DFT results

Mo4TaTi (space group Cmmm) by DFT-PBEsol → enthalpy of formation -0.18 eV per atom
AgAl5 (space group P4/mmm) by PET-OMat-S (machine-learned potential) → enthalpy of formation -0.01 eV per atom
TiZnCu2S2Se2 (space group Aem2) by optPBE-vdW (remark: doubtful: it includes the strain energy of another functional's geometry) → enthalpy of formation -0.67 eV per atom
NpSi3 (space group P4/mmm) by MACE-MPA-0 (machine-learned potential) → enthalpy of formation -0.26 eV per atom